First-principles data

La$_6$AsP$_2$Se$_3$ in C2/m, no. 12, As$_{\mathrm{i}}^{×}$ center, calculated in a cell of 36 atoms; r2SCAN; maximum displacement of a host atom from its unrelaxed position 2.267 Å
SrIr$_2$GaSn in Cmme, no. 67, Pb$_{\mathrm{Sn}}$ center, substituted fraction x = 1/6; PBEsol; electronic DOS in a window of about ±0.4 eV centered on the Fermi energy 0.445 states/eV per atom